Simulation summary

| crystal | system | theory | remark | change in apparent activation energy relative to the clean surface, both measured from the gas phase [eV] |
|---|---|---|---|---|
| the reaction HCOOH* → CHOH* + O* on Ru(10-15) precovered with 1.8 PhEt per nm² | 1.69 nm² cell, PhEt: ethylbenzene | RPBE//rev-vdW-DF2 | the clean surface was searched harder than the layer; the clean surface's cell may differ in width | 0.25 |